DFT (PBE) gives In3GaAlSb5 (Pm) a formation energy referenced to the Cm phases of Ga4AlSb5 and In4AlSb5 of 6.102 meV per atom.